{"formula": "initially bare Ir(111), after adsorbing 1.3 N per nm²", "case": "0.76 nm² cell", "xc": "rev-vdW-DF2//r2SCAN+rVV10", "remark": "r2SCAN+rVV10 missed its lab check on level shifts", "φ [eV]": 5.78, "shift in work function (ΔΦ) caused by the surface modification [eV]": 0.02}